DFT results

| Compound | Space group | Case | Theory | Remark | Result | experiment |
|---|---|---|---|---|---|---|
| TiNbMoGe | No. 99 | - | rev-vdW-DF2 | - | average DOS within approximately ±0.2 eV of the Fermi level 0.743 states/eV per atom; average band velocity magnitude at EF 3.453 10⁵ m/s | - |
| Ta₂NbTi₃C₃ | No. 156 | in the unit cell of Ta₂NbMo₃C₃ | WC | - | average DOS within approximately ±0.2 eV of the Fermi level 0.992 states/eV per atom | - |
| Al₃Ni₂ | No. 71 | (100) plane strained biaxially by +2%, remaining dimensions unchanged | optB88-vdW | - | average DOS within approximately ±0.2 eV of the Fermi level 0.438 states/eV per atom | - |
| SrPdCd₄ | No. 187 | in the unit cell of SrPdAg₄ | optB86b-vdW | - | average DOS within approximately ±0.2 eV of the Fermi level 0.520 states/eV per atom | - |
| ScTiMo₄ | No. 216 | - | optB88-vdW | - | average DOS within approximately ±0.2 eV of the Fermi level 0.805 states/eV per atom | - |
| LaInN | No. 129 | - | rMS-RPBEl | doubtful | average DOS within approximately ±0.2 eV of the Fermi level 0.715 states/eV per atom | - |
| W3VC4 | Pmm2 | - | HSE | - | average DOS within approximately ±0.2 eV of the Fermi level 0.326 states/eV per atom | - |
| AgBPbO4 | I-4 | - | MS-PBEl | - | average DOS within approximately ±0.2 eV of the Fermi level 0.286 states/eV per atom | - |
| cubic perovskite SrFeO₃ | No. 221 | biaxial ε∥ = -3%, (110) plane | LDA+SOC | - | average DOS within approximately ±0.2 eV of the Fermi level 0.246 states/eV per atom; maximum site-projected spin moment 2.629 μB; largest single-atom μ_orb (magnitude) 0.023 μB | unstrained SrFeO3 (cubic perovskite, Pm-3m): ordered moment 2.7 μB (for Fe, spiral order, near-stoichiometric oxygen) |
| D019 Mg3Y | P63/mmc | - | vdW-DF-cx | - | average DOS within approximately ±0.2 eV of the Fermi level 0.851 states/eV per atom | - |
| La₂PtNiZn₄ | No. 38 | - | HSE12 | - | average DOS within approximately ±0.2 eV of the Fermi level 0.323 states/eV per atom | - |
| CaF2-type CoSi₂ | - | biaxial ε∥ = +1%, (001) plane | LDA | - | average DOS within approximately ±0.2 eV of the Fermi level 0.343 states/eV per atom; average band velocity magnitude at EF 7.476 10⁵ m/s; strain energy per atom 1.952 meV atom⁻¹; mean in-plane stress (negative in compression) 2.458 GPa | - |
| Ca2Pt2CoNiP4 | C222 | - | HSE | - | average DOS within approximately ±0.2 eV of the Fermi level 0.247 states/eV per atom; spin polarisation near the Fermi level 3.37 %; maximum site-projected spin moment 1.843 μB | - |
| fcc Ag | - | - | TPSS | - | average DOS within approximately ±0.2 eV of the Fermi level 0.267 states/eV per atom; average band velocity magnitude at EF 14.12 10⁵ m/s; Drude plasma energy ħω_p averaged over directions 9.088 eV; ρ × λ (directional average) 8.553 10⁻¹⁶ Ω m² | plasma energy 9.1 eV (Drude, interband term separate) |
| PdAuIn₂ | No. 123 | in the unit cell of PdNiIn₂ | vdW-DF-cx | - | average DOS within approximately ±0.2 eV of the Fermi level 0.226 states/eV per atom; average band velocity magnitude at EF 11.83 10⁵ m/s | - |
| NbCoSi | No. 129 | - | GGA-PBEsol | - | average DOS within approximately ±0.2 eV of the Fermi level 0.465 states/eV per atom; G_VRH 126.6 GPa; Hill-averaged Young's modulus 320.6 GPa; C11 358.8 GPa; C12 167.7 GPa; C13 145.0 GPa | - |
| Re₂MoS₄Se₂ | No. 187 | - | LDA | - | average DOS within approximately ±0.2 eV of the Fermi level 0.629 states/eV per atom; maximum site-projected spin moment 0.000 μB | - |
| W8Hg | I4/mmm | - | r²SCAN | - | average DOS within approximately ±0.2 eV of the Fermi level 0.691 states/eV per atom | - |
| fluorite-type PtSn2 | Fm-3m | -1.2% biaxial strain in the (110) plane | SCAN | - | average DOS within approximately ±0.2 eV of the Fermi level 0.303 states/eV per atom; average band velocity magnitude at EF 8.938 10⁵ m/s | - |
| InScCu2O2Te2 | P4mm | at 10 GPa | HSE | - | average DOS within approximately ±0.2 eV of the Fermi level 0.177 states/eV per atom | - |
| Cu2CdSnS2Te2 | Fmm2 | at 0.5 GPa | LDA | - | average DOS within approximately ±0.2 eV of the Fermi level 0.091 states/eV per atom | - |
| hcp Al | No. 194 | uniaxial [0001] strain of -1.6% | r²SCAN | - | average DOS within approximately ±0.2 eV of the Fermi level 0.383 states/eV per atom; average band velocity magnitude at EF 15.31 10⁵ m/s; uniaxial stress (tension positive) -2.610 GPa | - |
| Ba₂Bi₃ | No. 71 | - | LDA (VWN) | - | average DOS within approximately ±0.2 eV of the Fermi level 0.453 states/eV per atom | - |
| WCu₂Ni | No. 47 | in the unit cell of WPt₂Ni | HSEsol+SOC | - | average DOS within approximately ±0.2 eV of the Fermi level 0.500 states/eV per atom; average band velocity magnitude at EF 3.901 10⁵ m/s | - |
| MoSi2-type Zr₂Pd | No. 139 | - | r²SCAN | - | average DOS within approximately ±0.2 eV of the Fermi level 0.640 states/eV per atom; average band velocity magnitude at EF 4.510 10⁵ m/s; G_VRH 51.01 GPa; Hill-averaged Young's modulus 135.4 GPa; C11 210.6 GPa; C12 87.55 GPa | - |
| Cu2Ag | Fd-3m | - | LDA | doubtful: the average over energy may be far from the value at the Fermi level itself, and can even change the other way | average DOS within approximately ±0.2 eV of the Fermi level 0.308 states/eV per atom | - |
| Ti₂FeIr₂PdAl₂ | No. 115 | - | r²SCAN | - | average DOS within approximately ±0.2 eV of the Fermi level 0.423 states/eV per atom; spin polarisation near the Fermi level 29.95 %; maximum site-projected spin moment 1.619 μB | - |
| CaY2Pt3 | P4/mmm | - | HSE | - | average DOS within approximately ±0.2 eV of the Fermi level 0.434 states/eV per atom | - |
| RuPd | R-3m | - | GGA-PBEsol | - | average DOS within approximately ±0.2 eV of the Fermi level 1.375 states/eV per atom; average band velocity magnitude at EF 3.972 10⁵ m/s; Drude plasma energy ħω_p averaged over directions 7.560 eV; ab-plane unscreened plasma frequency 7.491 eV; Drude ħω_p (c-axis component) 7.696 eV; ρ × λ (directional average) 4.699 10⁻¹⁶ Ω m² | - |
| LaRhSn3 | I4mm | - | r²SCAN | - | average DOS within approximately ±0.2 eV of the Fermi level 0.341 states/eV per atom; Drude plasma energy ħω_p averaged over directions 3.487 eV; ab-plane unscreened plasma frequency 3.424 eV; Drude ħω_p (c-axis component) 3.610 eV; ρ × λ (directional average) 24.72 10⁻¹⁶ Ω m²; product of resistivity and electron mean free path in the ab plane 26.84 10⁻¹⁶ Ω m² | - |
| V₃N | No. 182 | in the unit cell of Co₃N | GGA-PBEsol | - | average DOS within approximately ±0.2 eV of the Fermi level 0.983 states/eV per atom | - |
| VNbCSn | No. 187 | - | r²SCAN+SOC | - | average DOS within approximately ±0.2 eV of the Fermi level 0.564 states/eV per atom | - |